DFT results

Task: estimate the PBEsol on HSE06 geometries result for Os on Si's site in 4H-SiC in P63mc (4H polytype, charge +2, spin 1, on the quasi-cubic site of Si, about C3v symmetry, nucleus: Si with 4 C at 1.87 to 1.94 Å, 3.16 Å from the atom with the most spin, mean of 9 alike) (remark: the isotropic part lacks core polarization).
Answer: isotropic ²⁹Si hyperfine coupling a -17.6 MHz and axial ²⁹Si hyperfine coupling b (A∥ = a + 2b) -2.73 MHz

Q: What does r²SCAN give for interstitial gallium atom at the Frank partial dislocation bounding an extrinsic stacking fault in Si in Fd3̄m (Burgers vector 1/3⟨111⟩, line along ⟨110⟩, fault plane (111), core structure: 5/7 ring, with every atom fourfold, one defect per 15.4 Å of line) (remark: not checked against measurements)?
A: The transition level above the bulk valence band (+1/0, at the core) is 0.36 eV and the transition level above the bulk valence band (0/-1, at the core) is 0.37 eV.

Task: estimate the optB88-vdW//rev-vdW-DF2 result for H loss from SiH₂Cl₂* to give SiHCl₂* and H* on the Si-terminated (101̄2) facet of NbSi₂ already carrying 13.7 Si adatoms per nm² (1.53 nm² cell) (remark: the same calculation in rev-vdW-DF2 missed its lab check on clean surfaces' barriers; the layer has a lower arrangement that the search missed; the surface itself rearranges).
Answer: activation barrier from the adsorbed reactant 0.66 eV and energy of the transition state relative to the gas-phase reactant 0.12 eV

Task: estimate the r²SCAN+rVV10//rev-vdW-DF2 result for Ni(CH₂CHCH₂)₂(ads) → Ni(CH₂CHCH₂)(ads) + CH₂CHCH₂(ads) on NiSi(010) (Ni–Si termination, axis order b < a < c) (remark: this method puts whole depositions too far uphill).
Answer: reaction energy (each species adsorbed separately) -1.28 eV